## Hf3Zr2N4 (C2/m, monoclinic)
DFT-PBEsol results
formation energy from the elements: -1.73 eV/atom

## HfZr5N6 (P-6m2, hexagonal), neutral v_N (site 1 of 3), 48-atom cell
DFT-r2SCAN results
average displacement of first-nearest-neighbor atoms away from the defect site: 0.039 Å
maximum host-atom displacement Δr_max: 0.059 Å

## RuIr7 (Fm-3m, cubic), neutral Ru_Ir (next to 12 Ir), 32-atom cell, Ir-rich
OFR2 results
remark: doubtful: it includes the strain energy of another functional's geometry
formation enthalpy: -0.08 eV

## NbRh, (101) film, about 11 Å thick, with V for the outermost Nb
N12 results
remark: doubtful: the cells may differ in a second way, such as a distortion that only some of them made, so their differences needn't come from the stated change
electron work function: 4.10 eV

## Hf5C4N (C2/m, monoclinic), (100) face, 14.1 Å film
BEEF-vdW results
remark: doubtful: it includes the strain energy of another functional's geometry
specific surface energy: 4.12 J m⁻²

## RuAgF6 (P-31c, trigonal), O_F, 2.78% O
DFT-PBEsol results
cell parameter a: 5.245 Å
c lattice constant: 9.951 Å
average nearest-neighbor distance at the doped site: 1.740 Å
change in average atomic volume: -1.718 %

## praseodymium orthoaluminate (Pm-3m, cubic)
MS-PBEl results
DOS within ~0.4 eV of EF: 0.807 states/eV per atom
spin polarisation near the Fermi level: 100 %
maximum site-projected spin moment: 1.895 Bohr magnetons

## AuSnBi (P3m1), Sb substituting for Sn, 1 in 9
MACE-MPA-0 (machine-learned potential) results
ΔE_sub: 0.04 eV